Simulation summary

Calculations on Nb2CrFeRu2 intermetallic in C2/m, monoclinic with PET-OMat-S (machine-learned potential) yield a formation enthalpy of -0.09 eV/atom. Calculations on YHf4Ru5 intermetallic in P4/mmm, tetragonal with vdW-DF2 (remark: doubtful: it includes the strain energy of another functional's geometry) yield a formation enthalpy of -0.72 eV/atom. Calculations on Sr4Li3AgTe4F4 in I-42m, tetragonal with r²SCAN yield a formation enthalpy of -2.48 eV/atom. Calculations on CsIBr2 in R-3m, rhombohedral with HSE06 yield a formation enthalpy of -1.12 eV/atom. With PET-OMat-S (machine-learned potential), we obtain for CaRhCoP2 (calcium rhodium cobalt phosphide) in I-4m2, tetragonal a formation enthalpy of -0.89 eV/atom. Calculations on TaW2Mo8 intermetallic in C2/m, monoclinic with PBEsol yield a formation enthalpy of -0.05 eV/atom. Calculations on V2Fe3Al intermetallic in P4/mmm, tetragonal with r²SCAN yield a formation enthalpy of -0.14 eV/atom. With r2SCAN+rVV10, we obtain for Y5NiSe4 in I4/m a formation enthalpy of -1.75 eV/atom. With rVV10, we obtain for Cu2TiTe3 (copper titanium telluride) in P2_1/m, monoclinic a formation enthalpy of -0.34 eV/atom. Calculations on Ga3B2P3Sb2 in R3m, rhombohedral with r2SCAN+SOC (remark: doubtful: it includes the strain energy of another functional's geometry) yield a formation enthalpy of -0.03 eV/atom. Calculations on Pd4Cu3Sn2 intermetallic in C2/m, monoclinic with SevenNet-l3i5 (machine-learned potential) yield a formation enthalpy of -0.35 eV/atom. Calculations on Hf6ReW2Pt3 intermetallic in Cmmm, orthorhombic with SCAN (remark: doubtful: it includes the strain energy of another functional's geometry) yield a formation enthalpy of -0.77 eV/atom. With PBEsol, we obtain for CaTi2Ir2 intermetallic in I4/mmm, tetragonal a formation enthalpy of -0.66 eV/atom. Calculations on MgZrNi2Bi2 in I-42d with PET-OMat-S (machine-learned potential) yield a formation enthalpy of -0.34 eV/atom. Calculations on Hf6TiMnPd4 intermetallic in I4mm, tetragonal with PBEsol (remark: not the ground state) yield a formation enthalpy of -0.41 eV/atom. Calculations on Sc6Zn5Si (scandium zinc silicide) in Cmmm, orthorhombic with PBEsol yield a formation enthalpy of -0.46 eV/atom.